Compound	Symmetry	Case	Method	Remark	Result	experiment
CsRbTe2O2F10	No. 1	-	DFT (r2SCAN)	-	ΔH_f -2.26 eV/atom	-
Ta8N13	No. 12	-	DFT (r2SCAN)	-	bulk modulus B_0 263 GPa	-
MgPt3	Pm-3m	-	DFT (r2SCAN)	-	bulk modulus B_0 205 GPa	-
Fe4CoCuAs4	I-4	-	DFT (r2SCAN)	-	maximum local magnetic moment 2.83 μB; net magnetization 0.96 T; absolute spin polarisation at the Fermi level 57 %; min(E_non-FM) − E_FM 18 meV per magnetic atom	-
perovskite NdCuO3	No. 62	-	hybrid DFT (HSE06)	4f levels left out	calculated E_g (direct) 2.44 eV	-
Ru2Si3	Pca21	-	hybrid DFT (HSE06)	-	calculated band gap E_g 1.08 eV	Ru2Si3 (orthorhombic, Pbcn): band gap 1.04 eV (single crystal, from electrical measurements)
SnO2	No. 61	-	r2SCAN+rVV10	-	ΔH_f -1.89 eV/atom	SnO2 (P42/mnm): formation enthalpy -579 kJ/mol (298 K)
TiVMoN3	No. 174	-	DFT (r2SCAN)	-	bulk modulus B_0 286 GPa	-
AcCuAs2	No. 139	(105) face	r2SCAN+rVV10	-	surface energy γ 1.02 J/m2	-
YCu4O8	P-1	-	DFT (r2SCAN)	-	volume 11.9 Å^3/atom	-
Ca4Fe14O25	No. 155	-	r2SCAN+U	-	density ρ 4.49 g/cm³; energy above the lowest-energy combination of other phases 63 meV/atom	-
Hf11Au6N6	Pmmn	-	DFT (r2SCAN)	-	volume 15.3 Å^3/atom	-
Mg7HgCd16Zn8O32	No. 12	-	r2SCANh	-	calculated band gap including spin-orbit coupling 1.35 eV; density ρ 7.33 g/cm³; energy above the lowest-energy combination of other phases 92 meV/atom	-
ZnGa2Se4	C2	-	hybrid DFT (HSE06)	-	calculated band gap E_g 2.36 eV	ZnGa2Se4 (phase not stated): band gap 2.2 eV (298 K, approximate value)
Fe2O3	No. 60	-	hybrid DFT (HSE06)	-	calculated band gap E_g 4.20 eV	Fe2O3 (hematite, R-3c): band gap 2.2 eV (direct)
BaSrLaAlO5	No. 69	-	hybrid DFT (HSE06)	-	net magnetic moment μ 0.00 μ_B/atom	-